Crystal, System, Method, Remark, Result
bare (110) face of tungsten, "Mo(CO)6 adsorbed on a full inhibitor layer of pyridine (bound by pyridine → C5H4N* + ½ H2; 4.7 per nm²), less one molecule per cell,, 1.48 nm² surface unit cell", transition-state theory on optB88-vdW//r²SCAN+rVV10, not checked against measurements; with estimated vibrations, Arrhenius parameter Ea of molecular desorption at 250 °C 0.70 eV; log10 of the rate coefficient for molecular desorption in s⁻¹ at 150 °C 8.1; log10 of the rate coefficient for molecular desorption in s⁻¹ at 250 °C 9.7; log10 of the rate coefficient for molecular desorption in s⁻¹ at 350 °C 10.8
non-crystalline SiO₂ with 4.1 surface OH groups per square nanometer, "FC6H4NH2 adsorbed, 1.45 nm² surface unit cell", transition-state theory on rev-vdW-DF2//r²SCAN+rVV10, not checked against measurements; one patch of a glass that a learned potential made; the slab has a lower form, Arrhenius parameter Ea of molecular desorption at 250 °C 0.98 eV; log10 of the rate coefficient for molecular desorption in s⁻¹ at 150 °C 6.7; log10 of the rate coefficient for molecular desorption in s⁻¹ at 250 °C 8.9; log10 of the rate coefficient for molecular desorption in s⁻¹ at 350 °C 10.4; log10 of the rate coefficient for molecular desorption in s⁻¹ at 450 °C 11.5
β-Si3N4(0001) with 6.0 OH and 6.0 NH per nm², "HfCl4 adsorbed on a full inhibitor layer of bis(dimethylamino)dimethylsilane (bound by SiMe2(NMe2)2 + H* → SiC4H12N* + C2H7N; 2.0 per nm²), less one molecule per cell,, 1.50 nm² cell", transition-state theory on r²SCAN+rVV10, not checked against measurements; the slab has a lower form; with estimated vibrations, Arrhenius parameter Ea of molecular desorption at 250 °C 1.63 eV; log10 of the pre-exponential factor for molecular desorption in s⁻¹ at 250 °C 18.0; log10 of the rate coefficient for molecular desorption in s⁻¹ at 150 °C -1.4; log10 of the rate coefficient for molecular desorption in s⁻¹ at 250 °C 2.3; log10 of the rate coefficient for molecular desorption in s⁻¹ at 350 °C 4.8
bare (0001) face of ruthenium, "bis(cyclopentadienyl)ruthenium adsorbed on a full inhibitor layer of pyridine (bound by pyridine → pyridine*; 2.5 per nm²), less one molecule per cell,, 1.57 nm² surface unit cell", transition-state theory on rev-vdW-DF2//r²SCAN+rVV10, not checked against measurements; with estimated vibrations, Arrhenius parameter Ea of molecular desorption at 250 °C 0.68 eV; log10 of the rate coefficient for molecular desorption in s⁻¹ at 150 °C 9.2; log10 of the rate coefficient for molecular desorption in s⁻¹ at 250 °C 10.8; log10 of the rate coefficient for molecular desorption in s⁻¹ at 350 °C 11.8
bare (110) face of molybdenum, "tetrakis(dimethylamido)hafnium adsorbed on a full inhibitor layer of acetylacetone (enol) (bound by Hacac → C5H7O2* + ½ H2; 3.3 per nm²), less one molecule per cell,, 1.54 nm² surface unit cell", transition-state theory on optB88-vdW//r²SCAN+rVV10, not checked against measurements; with estimated vibrations, Arrhenius parameter Ea of molecular desorption at 250 °C 0.88 eV; log10 of the rate coefficient for molecular desorption in s⁻¹ at 150 °C 8.6; log10 of the rate coefficient for molecular desorption in s⁻¹ at 250 °C 10.7; log10 of the rate coefficient for molecular desorption in s⁻¹ at 350 °C 12.0
bare Cu(111), "tetrakis(tert-butoxo)hafnium adsorbed on a full inhibitor layer of acetylacetone (enol) (bound by Hacac → C5H7O2* + ½ H2; 2.7 per nm²), less one molecule per cell,, 1.48 nm² cell", transition-state theory on r²SCAN+rVV10, "not checked against measurements; the inhibitors move aside, over an unknown barrier; with estimated vibrations", Arrhenius parameter Ea of molecular desorption at 250 °C 0.94 eV; log10 of the pre-exponential factor for molecular desorption in s⁻¹ at 250 °C 20.8; log10 of the rate coefficient for molecular desorption in s⁻¹ at 150 °C 9.6; log10 of the rate coefficient for molecular desorption in s⁻¹ at 250 °C 11.8
non-crystalline HfO₂ with 6.7 surface OH groups per square nanometer, "dicarbonyl(cyclopentadienyl)(ethyl)ruthenium adsorbed, 1.19 nm² surface unit cell", transition-state theory on rev-vdW-DF2//r²SCAN+rVV10, not checked against measurements; one patch of a glass that a learned potential made, Arrhenius parameter Ea of molecular desorption at 250 °C 0.74 eV; log10 of the rate coefficient for molecular desorption in s⁻¹ at 150 °C 9.4; log10 of the rate coefficient for molecular desorption in s⁻¹ at 250 °C 11.1; log10 of the rate coefficient for molecular desorption in s⁻¹ at 350 °C 12.2; log10 of the rate coefficient for molecular desorption in s⁻¹ at 450 °C 13.0
bare TiN(100), "MoOF4 adsorbed on a full inhibitor layer of acetic acid (bound by AcOH → C2H3O2* + ½ H2; 5.6 per nm²), 1.78 nm² cell", transition-state theory on r²SCAN+rVV10, "not checked against measurements; each molecule is taken to wait as the bound ion; its electronic state is in doubt; the adsorbed precursor is ionized, so this holds only at about one per cell; with estimated vibrations", Arrhenius parameter Ea of molecular desorption at 400 °C 1.23 eV; log10 of the pre-exponential factor for molecular desorption in s⁻¹ at 400 °C 15.9; log10 of the rate coefficient for molecular desorption in s⁻¹ at 250 °C 4.0; log10 of the rate coefficient for molecular desorption in s⁻¹ at 400 °C 6.7; log10 of the rate coefficient for molecular desorption in s⁻¹ at 550 °C 8.3
amorphous Ta2O5 with 4.7 OH per nm², "bis(2,4-dimethylpentadienyl)ruthenium adsorbed, 1.27 nm² cell", transition-state theory on ωB97M-V//r²SCAN+rVV10, not checked against measurements; one patch of a glass that a learned potential made; the slab has a lower form, Arrhenius parameter Ea of molecular desorption at 250 °C 1.36 eV; log10 of the rate coefficient for molecular desorption in s⁻¹ at 150 °C 2.1; log10 of the rate coefficient for molecular desorption in s⁻¹ at 250 °C 5.2; log10 of the rate coefficient for molecular desorption in s⁻¹ at 350 °C 7.3; log10 of the rate coefficient for molecular desorption in s⁻¹ at 450 °C 8.8